[r²SCAN] zinc-blende BAs, As(B), spin magnetic moments of 0 and 1 μB in charge states +2 and +1, respectively (remark: such barriers missed their lab check, and real ones can be far lower): Marcus capture barrier (electron capture at charge +2) = 2.49 eV, classical capture barrier from the configuration-coordinate curves (hole capture at charge +1) = 0.54 eV, Marcus capture barrier (hole capture at charge +1) = 0.56 eV